Simulation summary

interstitial O near a-SiO2 on a-InGaZnO4, model 2, z = 0.4 Å into a-SiO2 (z = 0 at interface 2), nearest bonded atoms 2 O at q = +2, 1 Si and 2 Zn at q = -2 by HSE (remark: one site in one model; this method missed its lab check) → Fermi contact coupling of 17O at the atom carrying the most spin, charge state +1 -52.1 MHz
interstitial-type O defect near the boundary of non-crystalline Al2O3 on non-crystalline In3GaZn2O8, 2.5 Å into the amorphous In3GaZn2O8 from interface 2, bonded to 1 Ga + 2 In + 1 Zn at charge +1, bonded to 3 In + 1 Zn at charge -2 by HSE (remark: one site in one model; this method missed its lab check) → Fermi contact coupling of 17O at the atom carrying the most spin, charge state -1 -89.9 MHz
interstitial-type O defect near the boundary of non-crystalline ZrO2 on non-crystalline Al2O3, layer: amorphous ZrO2, distance from interface 1: 2.7 Å, bonded atoms: 1 Al + 1 O (charge +2), 3 Al (charge -2) by HSE (remark: one site in one model; its depth differs with its charge; this method missed its lab check) → Fermi contact coupling of 17O at the atom carrying the most spin, charge state -1 -58.1 MHz
In on Hf's site near the interface of amorphous HfO2 on amorphous In3GaZn2O8, 1.2 Å into the amorphous HfO2 from interface 2, at a site bonded to 6 O by HSE (remark: one site in one model; this method missed its lab check) → Fermi contact coupling of 17O at the atom carrying the most spin, charge state 0 -59.3 MHz